DFT results

third transition state in the aqueous cleavage of the Ge-O bond of Ge(GeH3)2(OH)-OGeH3 (a cluster model of germanium's native oxide) by H2O2 (keeping its O-O bond), 3 further explicit waters, etchant at 1 mol/L, associative path; at this point: Ge-O breaks and 2 H transfers / ωB97M-V/SMD//B3LYP-D4 / Ge-O Wiberg bond order (bond to the leaving group): 0.42 / intrinsic atomic orbital charge on the central Ge: 0.88 e / intrinsic atomic orbital charge on the leaving O: -0.92 e
the first transition state in the aqueous cleavage of the Ge-O bond of Ge(OH)3-OGe(OH)3 (a cluster model of GeO2) by OH⁻, 4 further explicit waters, etchant at 1 mol/L, associative path; at this point: Ge-O forms and H transfer / ωB97M-V/SMD//B3LYP-D4 / Ge-O Wiberg bond order (bond to the leaving group): 0.69 / intrinsic atomic orbital charge on the central Ge: 1.71 e / intrinsic atomic orbital charge on the leaving O: -0.96 e / Ge-O Wiberg bond order (forming bond): 0.41
earliest intermediate in the hydrolysis under H₃O⁺ acid of the Ge-O bond joining Ge(OH) to OGeOH (a GeO cluster model) in water, 3 further explicit waters, etchant at 1 mol/L, associative path; at this point: adduct / ωB97M-V/SMD//B3LYP-D4 / Ge-O Wiberg bond order (bond to the leaving group): 0.75 / intrinsic atomic orbital charge on the central Ge: 0.87 e / intrinsic atomic orbital charge on the leaving O: -0.91 e
intermediate in the aqueous cleavage of the Ge-O bond of Ge(OH)3-OSiH3 (a cluster model of SiGe's oxide) by acid hydrolysis with H3O⁺, no further explicit waters, etchant at 1 mol/L, associative path; at this point: adduct / ωB97M-V/SMD//B3LYP-D4 / Ge-O Wiberg bond order (bond to the leaving group): 0.37 / intrinsic atomic orbital charge on the central Ge: 1.78 e / intrinsic atomic orbital charge on the leaving O: -0.80 e
the intermediate in the aqueous cleavage of the Ge-O bond of Ge(OGeH3)2(OH)-OGeH3 (a cluster model of GeO2) by HF with H3O⁺, 3 further explicit waters, etchant at 1 mol/L, its parts already together, associative path; at this point: adduct / ωB97M-V/SMD//B3LYP-D4 / Ge-O Wiberg bond order (bond to the leaving group): 0.43 / intrinsic atomic orbital charge on the central Ge: 1.75 e / intrinsic atomic orbital charge on the leaving O: -0.78 e / Ge-F Wiberg bond order (new bond): 0.46
earliest intermediate in the hydrolysis under H₃O⁺ acid of the Ge-O bond joining Ge(OH)₃ to OGe(OH)₃ (a GeO₂ cluster model) in water, 6 further explicit waters, etchant at 1 mol/L, associative path; at this point: adduct / ωB97M-V/SMD//B3LYP-D4 / Ge-O Wiberg bond order (bond to the leaving group): 0.71 / intrinsic atomic orbital charge on the central Ge: 1.75 e / intrinsic atomic orbital charge on the leaving O: -0.93 e